DFT results

According to HSE06 on r2SCAN geometries, an O atom (bonded to 2 In and 1 Ga; 2.93 Å from the defect) at an O vacancy (charge +2; the missing O was bonded to 1 In and 3 Zn; nearest metals Zn at 2.1 Å, In at 2.2 Å, Zn at 2.7 Å, Zn at 2.8 Å and Ga at 3.3 Å) in InGaZnO4 (amorphous, low density, 5.53 g/cm³) (remark: such values missed their lab check; a learned potential made the glass) has a NQCC C_Q for ¹⁷O of 5.65 MHz.